Simulation summary

DFT-HSE06 gives Ta4Nb2Si2C7P (space group No. 156) (far pair) (remark: doubtful: it includes the strain energy of another functional's geometry) a pair interaction energy (negative = attractive) of -1.221 eV.
HISS gives Ti8Al7Ge (space group No. 74) (far pair) (remark: doubtful: it includes the strain energy of another functional's geometry) a pair interaction energy (negative = attractive) of 0.046 eV.
MACE-MPA-0 (machine-learned potential) gives Rh4LiSn7 (space group Imma) (far pair) (remark: doubtful: the cell, or its vacuum, may be too small for this result) a pair interaction energy (negative = attractive) of 0.188 eV.
PET-MAD-S 1.6 (machine-learned potential) gives Hf4Ti4Al15Ga (space group Cm) (far pair) a pair interaction energy (negative = attractive) of -0.019 eV.
DFT-r2SCAN predicts that Na9Li6Mg (space group No. 221) (far pair) (remark: doubtful: it includes the strain energy of another functional's geometry) has a pair interaction energy (negative = attractive) of -0.064 eV.
r2SCAN+SOC predicts that Sc2PdPt8Bi (space group No. 139) (middle pair) (remark: doubtful: it includes the strain energy of another functional's geometry) has a pair interaction energy (negative = attractive) of 0.005 eV.
DFT (LDA) gives In3Zn2Ga10P15 (space group P1) (far pair) (remark: doubtful: it includes the strain energy of another functional's geometry) a pair interaction energy (negative = attractive) of 0.042 eV.
vdW-DF-cx gives Sr3V2AsO7 (space group No. 8) (far pair) (remark: doubtful: it includes the strain energy of another functional's geometry) a pair interaction energy (negative = attractive) of 0.149 eV.